Computed values

| Crystal | Symmetry | System | Functional | Result |
|---|---|---|---|---|
| Bi₆In₂N | Fm-3m | - | MACE-MPA-0 (machine-learned potential) | polycrystalline longitudinal sound velocity 2.546 km/s; transverse sound velocity vt of the polycrystalline aggregate 0.679 km/s; Debye temperature from elastic constants 75.71 K |
| InGa₂Al₃As₆ | P3m1 | uniaxial strain ∥ [11-20]: -1.6% | GGA-PBEsol | atomic volume 23.6 Å³/atom |